Calculated properties

hexagonal boron nitride, boron-on-nitrogen antisite (B_N), overall spin moment 1 μB when the defect charge is +1, 0 μB when it is 0 by HISS (remark: one vibration describes it poorly; such values missed their lab check) => Huang Rhys factor (charge +1, from the geometry of charge 0) 18, effective phonon energy (charge +1, along the +1/0 configuration coordinate) 33 meV, Huang Rhys factor (charge 0, from the geometry of charge +1) 98, effective phonon energy (charge 0, along the +1/0 configuration coordinate) 17 meV, emission width at 0 K (electron capture at charge +1) 0.39 eV
monoclinic gallium sesquioxide, pair made of a hydrogen interstitial and a sulfur dopant on an oxygen site (H_i–S_O), O sublattice position coordinated by 3 Ga atoms, mean separation 1.91 Å, total spin magnetization 0 μB (charge state +3), 1 μB (charge state +2) by HISS (remark: a lower electronic state was found; one charge is never the lowest (negative U); the pair isn't bound at some charges; one vibration describes it poorly; such values missed their lab check) => Huang Rhys factor (charge +3, from the geometry of charge +2) 51, effective phonon energy (charge +3, along the +3/+2 configuration coordinate) 70 meV, effective phonon energy (charge +2, along the +3/+2 configuration coordinate) 37 meV
4H-carborundum, pair made of a hydrogen interstitial and an arsenic dopant on a silicon site (H_i–As_Si), at the h site of Si, total magnetic moment 0 μ_B for q = +2 and 1 μ_B for q = +1, metastable configuration for q = +1 by DD-r2SCAN (remark: one charge is never the lowest (negative U); the pair isn't bound at some charges; one vibration describes it poorly; from an extrapolated curve; such values missed their lab check) => Huang Rhys factor (charge +1, from the geometry of charge +2) 19
bixbyite diindium trioxide, pair made of an indium vacancy and a zinc dopant on an indium site (V_In–Zn_In), on In bonded to 6 O at 2.18 Å on average and In bonded to 6 O at 2.19 Å on average, magnetization 0 μB per cell at charge -2 and 1 μB per cell at charge -3, not the lowest-energy form at charge -2 by DFT-r2SCAN (remark: one charge is never the lowest (negative U); a lower electronic state was found; the pair isn't bound at some charges; one vibration describes it poorly; from an extrapolated curve; such values missed their lab check) => Huang Rhys factor (charge -3, from the geometry of charge -2) 120
diamond cubic Si [Fd-3m], N on Si's site next to interstitial O, net spin 0 μB at charge +1 and 1 μB at charge 0 by HISS (remark: one vibration describes it poorly; such values missed their lab check) => Huang Rhys factor (charge +1, from the geometry of charge 0) 8.1, effective phonon energy (charge +1, along the +1/0 configuration coordinate) 32 meV, Huang Rhys factor (charge 0, from the geometry of charge +1) 36, effective phonon energy (charge 0, along the +1/0 configuration coordinate) 23 meV
alpha-quartz silicon(IV) oxide [No. 154], pair made of a phosphorus dopant on a silicon site and a phosphorus dopant on a silicon site (P_Si–P_Si), net spin moment: 1 μB for charge -1, 0 μB for charge -2, metastable defect configuration for charge -1 by DD-r2SCAN (remark: one charge is never the lowest (negative U); one vibration describes it poorly; such values missed their lab check) => Huang Rhys factor (charge -1, from the geometry of charge -2) 81, effective phonon energy (charge -1, along the -1/-2 configuration coordinate) 20 meV, Huang Rhys factor (charge -2, from the geometry of charge -1) 71, effective phonon energy (charge -2, along the -1/-2 configuration coordinate) 26 meV, emission width at 0 K (hole capture at charge -2) 0.57 eV
α-aluminum(III) oxide [No. 167], pair made of a hydrogen interstitial and a carbon dopant on an oxygen site (H_i–C_O), overall spin moment 0 μB when the defect charge is +1, 1 μB when it is 0 by DFT-r2SCAN (remark: a lower electronic state was found; one vibration describes it poorly; such values missed their lab check) => Huang Rhys factor (charge +1, from the geometry of charge 0) 22, effective phonon energy (charge +1, along the +1/0 configuration coordinate) 61 meV, Huang Rhys factor (charge 0, from the geometry of charge +1) 70, effective phonon energy (charge 0, along the +1/0 configuration coordinate) 61 meV
hafnium zirconate [No. 7], carbon dopant on an oxygen site (C_O), O site, 1 Hf + 2 Zr neighbours at a mean 2.11 Å, net moment 0 μB at charge 0 and 1 μB at charge -1, metastable form at charge -1 by DFT-r2SCAN (remark: one charge is never the lowest (negative U); a lower electronic state was found; one vibration describes it poorly; from an extrapolated curve; such values missed their lab check) => Huang Rhys factor (charge -1, from the geometry of charge 0) 85